First-principles data

Formula & Space group & Case & Functional & Remark & Result \\
\hline
O vacancy in a stack of amorphous HfO2 and amorphous SiO2 between TiN(001) electrodes with 1.7 more O per nm² & - & interface 1 (electrode/a-HfO$_{2}$), 2.1 Å from the electrode's outer plane, site bound to 2 Hf + 1 Ti, 8.6×10¹³ /cm² & HSE06 & one site in one model; the defect moves or rebonds away from this site; only its sign was checked against measurements & shift of the electron barrier (positive if the effective work function rises) 0.03 eV \\
the aqueous cleavage of the Sn-O bond of Sn(OH)3-OSn(OH)3 (a cluster model of SnO2) by NH2OH (by its O) & - & 3 further explicit waters, etchant at 1 mol/L, a path on which the metal first binds the new group & ωB97M-V/SMD//B3LYP-D4 & this method missed its lab check; no saddle was found, so a constrained structure stands in for it; includes the metal's uptake of water; the metal may hold too few waters; forms with a further bridge, which can be much lower, were left out & electronic energy of the fourth transition state relative to the separated reactants (Sn-O breaks) -121.8 kJ/mol \\
third intermediate in the aqueous cleavage of the Si-N bond of Si(NH2)2F-N(SiH3)2 (a cluster model of silicon nitride) by H3PO4 & - & 3 further explicit waters, etchant at 1 mol/L, associative path; at this point: adduct & B3LYP-D4/C-PCM & - & Si-N distance (bond to the leaving group) 1.791 Å \\
ruthenium monoaluminide & Pm$\bar{3}$m, cubic & crystal surface cut parallel to the (2 $\bar{1}$ 1) plane, unreconstructed, vicinal to Al-ended (100), lowest-energy edge termination in PBEsol at midway chemical potentials, whose least coordinated atom is Al with 6 neighbours, stoichiometric & r²SCAN+rVV10 on rescaled PBEsol geometries & not checked against measurements & surface energy (chemical potentials midway between the pure elements' limits) 2.36 J/m² \\